Calculated properties

## IrMo3O12 [P1]
r2SCAN+U results
theoretical density: 5.36 g/cm^3
N(E_F): 0.096 per eV per atom

## RuCu3Si3 [P-1]
r²SCAN results
theoretical density: 6.93 g/cm^3
E_compound − E_competing phases: 98 meV atom⁻¹
cohesion energy: 4.76 eV per atom
N(E_F): 0.22 per eV per atom

## Ti7Ge [Pma2]
r²SCAN results
theoretical density: 4.99 g/cm^3
E_compound − E_competing phases: 39 meV atom⁻¹
cohesion energy: 4.80 eV per atom
N(E_F): 0.73 per eV per atom

## V4Mo3O19 [P21/m], no spin
r2SCAN+rVV10 results
theoretical density: 3.74 g/cm^3
cohesion energy: 5.81 eV per atom

## SrCoMnN2 [P2/c]
r²SCAN results
theoretical density: 5.65 g/cm^3
E_compound − E_competing phases: 143 meV atom⁻¹
cohesion energy: 4.39 eV per atom
N(E_F): 0.08 per eV per atom

## MgGeTeO6 [P42nm]
r2SCAN+U+rVV10 results
theoretical density: 5.79 g/cm^3

## rock-salt vanadium(III) nitride [Fm-3m]
r²SCAN results
theoretical density: 6.05 g/cm^3
E_compound − E_competing phases: 132 meV atom⁻¹
cohesion energy: 5.95 eV per atom
N(E_F): 0.80 per eV per atom
lab value: density = 6.1 g/cm³ (given as specific gravity), cohesive energy = 6.34 eV per atom (NaCl type)

## Fe2Co3Sn [C2/m]
r²SCAN results
theoretical density: 8.81 g/cm^3
E_compound − E_competing phases: 212 meV atom⁻¹
cohesion energy: 4.40 eV per atom
N(E_F): 0.59 per eV per atom

## Ni6O5F2 [R-3m]
r2SCAN+U+rVV10 results
theoretical density: 6.28 g/cm^3
E_compound − E_competing phases: 30 meV atom⁻¹

## CsMn2SbBr2 [P-4m2]
r²SCAN results
theoretical density: 4.31 g/cm^3
E_compound − E_competing phases: 215 meV atom⁻¹
cohesion energy: 2.94 eV per atom

## CaRuSb2Te6 [Pmc21]
r²SCAN results
theoretical density: 6.22 g/cm^3
E_compound − E_competing phases: 86 meV atom⁻¹
cohesion energy: 3.19 eV per atom
N(E_F): 0.05 per eV per atom

## Mn3Br8 [C2/c]
r2SCAN+U+rVV10 results
theoretical density: 4.43 g/cm^3
E_compound − E_competing phases: 64 meV atom⁻¹
N(E_F): 0.41 per eV per atom